r2SCAN+rVV10 gives the NbSe<sub>2</sub>(0001)/FeAs<sub>2</sub>(010) interface, coincidence cell 2 (remark: this method failed a lab check: work of separation) a work of separation of 0.431 J/m².